DFT results

C54-titanium disilicide, +2% (010) biaxial strain, out-of-plane dimension fixed by DFT-r2SCAN → intrinsic resistivity at 300 K 13.0 μΩ cm; vs lab value: unstrained TiSi2 (C54, Fddd): resistivity 18 μΩ cm
hexagonal Ti$_{4}$C$_{2}$SbP [P$\bar{6}$m2] by DFT-PBEsol → intrinsic resistivity at 300 K 39.5 μΩ cm
tetragonal niobium digermanide [I4/mmm] by DFT-r2SCAN → intrinsic resistivity at 300 K 12.4 μΩ cm; vs lab value: NbGe2 (P6222): resistivity 118 μΩ cm (298 K)
hexagonal Ti$_{3}$C$_{2}$Ge [P6$_{3}$/mmc], +1.6% (0001) biaxial strain, out-of-plane dimension fixed by DFT-r2SCAN → intrinsic resistivity at 300 K 19.0 μΩ cm; vs lab value: unstrained Ti3C2Ge (P63/mmc): resistivity 28.6 μΩ cm (ceramic)
tetragonal LaRuGa$_{5}$ [P4/mmm] by DFT-PBEsol → intrinsic resistivity at 300 K 21.6 μΩ cm
tetragonal Mg$_{2}$ScZrAu$_{2}$Ag$_{2}$ [P$\bar{4}$m2] by DFT-r2SCAN → intrinsic resistivity at 300 K 28.2 μΩ cm
tetragonal ZrTa [P4/nmm], lattice parameters set to ZrMo values by DFT-PBEsol → intrinsic resistivity at 300 K 28.8 μΩ cm
ZrTiBSe [P-6m2], on the lattice of ZrTiCSe by DFT-PBEsol → intrinsic resistivity at 300 K 30.0 μΩ cm
hexagonal BaIn$_{5}$ [P6/mmm] by DFT-PBEsol → intrinsic resistivity at 300 K 37.1 μΩ cm
Mo3Zn [Pm-3n] by DFT-PBEsol → intrinsic resistivity at 300 K 77.4 μΩ cm
trigonal Sc$_{4}$In$_{2}$CN [P$\bar{3}$m1] by DFT-PBEsol → intrinsic resistivity at 300 K 24.2 μΩ cm
tetragonal Ba$_{2}$NbS$_{2}$Se$_{2}$ [I4/mmm] by DFT-PBEsol → intrinsic resistivity at 300 K 81.2 μΩ cm